Calculated properties

- amorphous SiO2 with 4.1 OH per nm², band of the symmetric C-H stretch of CH3 bonded to C (one mode per cell) at the reacting site after the step O-H* + O-Si(nPr)Cl2* → (O)2Si(nPr)Cl* + HCl (earlier: Si(nPr)Cl3 binds at O-H and loses Cl as HCl), 1.5 nm² cell: r2SCAN+rVV10 (remark: such values missed their lab check in r2SCAN+rVV10; one small patch, and a learned potential made the glass; the product may have lower forms) harmonic wavenumber 3015 cm-1, anharmonic wavenumber (Morse estimate) 2887 cm-1, harmonic wavenumber with D in place of H 2167 cm-1
- hydroxylated monoclinic HfO2(-111), with 2.3 terminal OH and 2.3 bridging OH per nm², band of the bend of OH bonded to Hf (one mode per cell) at the reacting site before the step O-H* + ZrCl4 → O-ZrCl3* + HCl, 1.3 nm² cell: r2SCAN+rVV10 (remark: such values missed their lab check in r2SCAN+rVV10) harmonic wavenumber 692 cm-1